Calculated properties

When N1 P1 V3 in #63 ((101) surface orientation, in-plane transport direction orthogonal to [10-1], no grain boundaries, purely diffuse surface scattering) is calculated with r²SCAN + a Boltzmann size-effect model (remark: not checked against measurements; its bulk resistivity comes from a calculation that missed its lab check; the mean free path is too short for Boltzmann transport to be reliable), the film resistivity ρ at t = 5 nm, T = 295 K is 116 μΩ cm, the film resistivity ρ at t = 10 nm, T = 295 K is 104 μΩ cm and the film resistivity ρ at t = 20 nm, T = 295 K is 98.9 μΩ cm.
We ran RPBE + a Boltzmann size-effect model on Ru1 Sb1 in #62 (single-crystalline, specularity parameter p = 0, average over crystal orientations) (remark: not checked against measurements; its bulk resistivity comes from a calculation that missed its lab check) and found that its film resistivity ρ at t = 5 nm, T = 295 K is 94.3 μΩ cm, its film resistivity ρ at t = 10 nm, T = 295 K is 87.0 μΩ cm, its film resistivity ρ at t = 20 nm, T = 295 K is 83.6 μΩ cm and its film resistivity ρ at t = 50 nm, T = 295 K is 81.6 μΩ cm.
When Ni2 Si2 Y1 in #139 ((101) surface orientation, in-plane transport direction orthogonal to [010], no grain boundaries, purely diffuse surface scattering) is calculated with r²SCAN + a Boltzmann size-effect model (remark: not checked against measurements; its bulk resistivity comes from a calculation that missed its lab check), the film resistivity ρ at t = 5 nm, T = 295 K is 21.8 μΩ cm, the film resistivity ρ at t = 10 nm, T = 295 K is 17.3 μΩ cm and the film resistivity ρ at t = 20 nm, T = 295 K is 15.1 μΩ cm.
We ran r²SCAN + a Boltzmann size-effect model on B2 ScRu in Pm-3m ((001) top surface, current in that plane and perpendicular to [100], single crystal with fully diffuse surfaces) (remark: not checked against measurements; its bulk resistivity comes from a calculation that missed its lab check) and found that its film resistivity ρ at t = 5 nm, T = 295 K is 10.2 μΩ cm, its film resistivity ρ at t = 10 nm, T = 295 K is 8.54 μΩ cm and its film resistivity ρ at t = 20 nm, T = 295 K is 7.62 μΩ cm.
When MnP-type NiSi in Pnma (averaged over orientations, single crystal with fully diffuse surfaces) is calculated with r²SCAN + a Boltzmann size-effect model (remark: not checked against measurements; its bulk resistivity comes from a calculation that missed its lab check), the film resistivity ρ at t = 5 nm, T = 295 K is 21.1 μΩ cm, the film resistivity ρ at t = 10 nm, T = 295 K is 15.4 μΩ cm, the film resistivity ρ at t = 20 nm, T = 295 K is 12.2 μΩ cm and the film resistivity ρ at t = 50 nm, T = 295 K is 10.3 μΩ cm.
When RhTe in P63/mmc ((0001) top surface, current in that plane and perpendicular to [11-20], single crystal with fully diffuse surfaces) is calculated with r²SCAN + a Boltzmann size-effect model (remark: not checked against measurements; its bulk resistivity comes from a calculation that missed its lab check), the film resistivity ρ at t = 5 nm, T = 295 K is 47.4 μΩ cm, the film resistivity ρ at t = 10 nm, T = 295 K is 37.0 μΩ cm and the film resistivity ρ at t = 20 nm, T = 295 K is 32.1 μΩ cm.
When ScGe (scandium monogermanide) in #63 ((101) surface orientation, in-plane transport direction orthogonal to [10-1], no grain boundaries, purely diffuse surface scattering) is calculated with r²SCAN + a Boltzmann size-effect model (remark: not checked against measurements; its bulk resistivity comes from a calculation that missed its lab check), the film resistivity ρ at t = 5 nm, T = 295 K is 74.6 μΩ cm, the film resistivity ρ at t = 10 nm, T = 295 K is 52.9 μΩ cm and the film resistivity ρ at t = 20 nm, T = 295 K is 42.3 μΩ cm.
We ran r²SCAN + a Boltzmann size-effect model on hexagonal palladium silicide (single-crystalline, (10-10) top surface, I ∥ [0001], specularity parameter p = 0 at all surfaces) (remark: not checked against measurements; its bulk resistivity comes from a calculation that missed its lab check; the phonons aren't converged) and found that its film resistivity ρ at t = 5 nm, T = 295 K is 30.7 μΩ cm, its film resistivity ρ at t = 10 nm, T = 295 K is 24.6 μΩ cm and its film resistivity ρ at t = 20 nm, T = 295 K is 21.3 μΩ cm.